First-principles data

At the r2SCAN level, SrBeAsH [P3m1] (temperature: 600, doping: 20) shows a PF(best axis)/PF(polycrystal) for electron doping of 1.17.

At the r2SCAN level, SrAlSnH [P3m1] (temperature: 600, doping: 20) shows a PF(best axis)/PF(polycrystal) for electron doping of 1.36.